Computed values

Formula, Symmetry, System, Theory, Remark, Result
oxidative addition (OA) saddle point of the gas-phase reaction Ru(C6H6) + H2O → RuH(C6H6)(OH), -, singlet reaction channel, ωB97X-D3(BJ), -, magnitude of the imaginary frequency 1169 cm-1; total Hirshfeld charge on the first reactant's atoms 0.14 e
a free-standing (001) film of 6 cation layers cut from tetragonal (P42/nmc) Hf0.5Zr0.5O2, -, "indexed on a 3.6 × 3.6 × 5.2 Å cell, Hf and Zr in alternate planes, with 1 H2O taken up on each face per 26 Å² cell", one-shot HSE06 on r2SCAN+rVV10 orbitals and geometries, not checked against measurements, energy of the crystal that it was cut from relative to the bulk monoclinic (P21/c) phase 125.5 meV per cation
Zr3Ga5, "Cmcm, #63", "r2SCAN-relaxed structure, b < a < c", r2SCAN + SOC + Boltzmann transport with a constant mean free path, not checked against measurements, "transverse orbital magnetoresistance Δρ/ρ (averaged over three axes, with field times mean free path at 100 T nm) 3.3 %; transverse orbital magnetoresistance Δρ/ρ (averaged over three axes, with field times mean free path at 1000 T nm) 66 %; longitudinal orbital magnetoresistance Δρ/ρ (averaged over three axes, with field times mean free path at 100 T nm) 1.2 %; longitudinal orbital magnetoresistance Δρ/ρ (averaged over three axes, with field times mean free path at 1000 T nm) 20 %"
Ba2Nb5O9, "P4/mmm, #123", relaxed using the r2SCAN functional, HSE06 + Boltzmann transport with a constant mean free path, not checked against measurements, "transverse orbital magnetoresistance Δρ/ρ (averaged over three axes, with field times mean free path at 100 T nm) 0.65 %; transverse orbital magnetoresistance Δρ/ρ (averaged over three axes, with field times mean free path at 1000 T nm) 52 %; longitudinal orbital magnetoresistance Δρ/ρ (averaged over three axes, with field times mean free path at 100 T nm) 0.003 %; longitudinal orbital magnetoresistance Δρ/ρ (averaged over three axes, with field times mean free path at 1000 T nm) 0.082 %"
monoclinic ZrO2, -, Fe_Zr, HSE, -, "distance from the Fe atom to its nearest neighbour, O (charge -2) 2.09 Å; displacement of the Fe atom from the lattice site (charge -2) 0.08 Å"
C at the asymmetric 35.4° grain boundary (1 -4 1)/(-11 -4 5) (Σ27) in bcc Mo, -, "most stable arrangement found, 3.17 solute atoms per nm²", r²SCAN, not checked against measurements; the solute changed the boundary's structure, segregation energy from its most stable site in bulk Mo (negative if bound) (mean per solute atom) -2.41 eV
reaction Ru(EtCp)(dmpd)* + O* → Ru(EtCp)* + CH3C(CH2)CHC(CH3)CH2O* on Ru(0001), -, "dmpd: 2,4-dimethylpentadienyl", r2SCAN+rVV10//rev-vdW-DF2, "this method puts whole depositions too far uphill; an adsorbed state has a lower form, perhaps behind a barrier", reaction energy (each species adsorbed separately) -1.79 eV
"aqueous conversion of [Ag(C2H4NO2)(H2O)3] (distorted seesaw, singlet, ligand bound by 1 amine N) to [Ag(C2H4NO2)(H2O)2] (T-shaped, singlet, ligand bound by 1 amine N)", -, "balanced by liquid water; ligand, in any protonation state: glycinate", r2SCAN-D4/SMD//B3LYP-D4 with no outer waters, not checked against measurements, standard Gibbs energy change at 25 °C 2.3 kJ/mol